MgZnCdO3 (Cm)
functional: PBE
remark: doubtful: it includes the strain energy of another functional's geometry
alloy formation enthalpy from the Cm parent compounds MgZn2O3 and MgCd2O3: 2.362 meV atom⁻¹